Calculated properties

Q: What does PET-OMAD-S (machine-learned potential) give for InGa2N3 (Imm2)?
A: The volume is 12.6 Å³ per atom.

Task: estimate the HSE06 hybrid DFT result for In7N3Sb4 (R3).
Answer: volume 24.4 Å³ per atom

Q: What does PBEsol+D3(BJ) give for BaMgZnGa2 (I-4m2) (+1% uniaxial strain along [110])?
A: The volume is 22.0 Å³ per atom.

Task: estimate the PET-MAD-S 1.6 (machine-learned potential) result for CdZn3Se2Te2 (Pm) (-2.4% biaxial strain in the (010) plane).
Answer: volume 26.3 Å³ per atom

Q: What does r2SCAN meta-GGA give for trigonal GaIn$_{5}$P$_{5}$As (P3m1)?
A: The volume is 25.3 Å³ per atom.

Task: estimate the PET-OMat-S (machine-learned potential) result for In2Ga2As3Sb (P3m1) (-1% biaxial strain in the (0001) plane).
Answer: volume 28.0 Å³ per atom

Q: What does rev-vdW-DF2 give for WFe3 (Pm-3m)?
A: The volume is 11.5 Å³ per atom.

Task: estimate the HSE06 hybrid DFT result for trigonal BiAlKH (P3m1).
Answer: volume 26.7 Å³ per atom

Q: What does PET-OMAD-S (machine-learned potential) give for cubic FeSr$_{2}$H$_{6}$ (Fm$\bar{3}$m)?
A: The volume is 11.0 Å³ per atom.

Q: What does r2SCAN0 give for rhombohedral AgBr$_{3}$ (R$\bar{3}$m)?
A: The volume is 31.7 Å³ per atom.

Q: What does GGA-PBEsol give for Ga4PSb3 (Amm2)?
A: The volume is 26.3 Å³ per atom.

Task: estimate the GGA-PBEsol result for trigonal LaLi$_{2}$AgP$_{2}$ (P$\bar{3}$m1) ([0001] axis strained uniaxially by +1.5%).
Answer: volume 17.6 Å³ per atom

Q: What does PET-OMat-S (machine-learned potential) give for GaAlIn2NSb3 (Pmm2, orthorhombic)?
A: The volume is 27.3 Å³ per atom.

Q: What does PET-OMat-S (machine-learned potential) give for tetragonal FeLiI$_{4}$ (I$\bar{4}$)?
A: The volume is 43.3 Å³ per atom.

Q: What does DFT-LDA give for CuAl2-type FeGe$_{2}$ ([001] axis strained uniaxially by -2.4%)?
A: The volume is 13.2 Å³ per atom.

Q: What does optPBE-vdW give for tetragonal Ir$_{7}$Ag (P4/mmm) (-1.5% isotropic strain within the (110) plane)?
A: The volume is 14.9 Å³ per atom.